Computed values

| formula | space group | method | net magnetic moment [μB per atom] |
|---|---|---|---|
| Co2KO6Te | P6322 | r2SCAN+rVV10 | 0.00 |
| CaEuF4 | I41/amd | DFT-r2SCAN | 1.17 |
| Cs5GdS4 | Pmmn | DFT-PBE | 0.70 |
| BaAl4 | I4/mmm | r2SCAN+rVV10 | 0.00 |
| O6Pb2ReTi | P-1 | DFT-HSE06 | 0.00 |
| AgCl3Na | Cc | HSEsol | 0.00 |
| caesium tetrachloropalladate(II) (Cs2PdCl4) | Immm | HSEsol | 0.00 |
| cesium fluoborate (CsBF4) | Pnma | r2SCAN0 | 0.00 |